DFT results

Formula & Space group & Functional & Result \\
\hline
monoclinic KSr$_{2}$AcSe$_{4}$ & P2/m & r2SCAN+rVV10 & average Bader charge of K 0.78 e; average Bader charge of Sr 1.51 e; average Bader charge of Ac 2.00 e; average Bader charge of Se -1.45 e \\
monoclinic SrGa$_{2}$Si$_{2}$O$_{8}$ & C2/c & r2SCAN & number of 4s electrons per gallium atom in filled states 0.5; occupied Ga 4s band centre relative to the VBM -6.10 eV; number of 4p electrons per gallium atom in filled states 0.8; occupied Ga 4p band centre relative to the VBM -3.49 eV; number of 3p electrons per silicon atom in filled states 0.9; occupied Si 3p band centre relative to the VBM -3.58 eV \\